Ca2TiF6 [P-1, triclinic]
functional: r²SCAN
mean atomic volume: 13 Å³ per atom

Rb6Ba2CaI12 [R-3, rhombohedral], (10-11) facet
functional: r²SCAN
surface energy: 0.1 J m⁻²

CdFe2OTe3 [Pmc21]
functional: r²SCAN
incompressibility: 25 GPa

As2TeSeS [Cc, monoclinic], (110) facet
functional: r2SCAN+rVV10
surface energy: 0.4 J m⁻²

MgIn2Sn2Sb2 [R-3m, rhombohedral], (01-12) facet
functional: r²SCAN
surface energy: 0.5 J m⁻²

YSn [Cmcm]
functional: r²SCAN
E_form: -0.9 eV atom⁻¹

Mg5N2Te2 [Imma, orthorhombic]
functional: r2SCAN+rVV10
mean atomic volume: 18 Å³ per atom

Co3RhPt2 [R32]
functional: r²SCAN
E_form: -0.1 eV atom⁻¹